{"compound": "interstitial oxygen near the SiO2-on-Si0.5Ge0.5(001) interface, Si0.5Ge0.5 strained to Si", "system": "0.8 Å into the Si0.5Ge0.5 from interface 2, 2 Si neighbours at charge 0, 2 Si at charge -2", "method": "r2SCAN meta-GGA", "remark": "one site in one model; one charge is only metastable; its rebonding leaves an atom further out short of a bond; its depth differs with its charge; the same calculation in HSE06 missed its lab check", "transition level above valence band of Si0.5Ge0.5 (-1/-2) [eV]": 0.62}